Computed values

Calculations on C5HB2N2 (space group R-3m) with diffusion Monte Carlo on cohesion (with LDA's fixed nodes) yield a cohesive energy by diffusion Monte Carlo of 6.83 eV per atom.

With diffusion Monte Carlo on cohesion (with LDA's fixed nodes), we obtain for rock-salt SrTe (space group Fm-3m) a cohesive energy by diffusion Monte Carlo of 4.07 eV per atom. Experimentally, SrTe (Fm-3m) has a cohesive energy of 660 kJ/mol (heats of formation).

With diffusion Monte Carlo on cohesion (with LDA's fixed nodes), we obtain for CaCl2 (space group Pbcn) a cohesive energy by diffusion Monte Carlo of 4.30 eV per atom. When CaCl2 (Pnnm) is measured, the cohesive energy is 4.23 eV per atom.

With diffusion Monte Carlo on cohesion (with LDA's fixed nodes), we obtain for 3R-ZrCl2 (space group R3m) a cohesive energy by diffusion Monte Carlo of 4.83 eV per atom.